DFT results

SnHfS3Te (P3m1), keeping the TiSnS3Te lattice | DFT-LDA | calculated band gap: 0.00 eV
Sn2CdPbSe4 (P2/m) | BEEF-vdW | lowest optical phonon at the zone centre (negative if imaginary): -26.44 cm⁻¹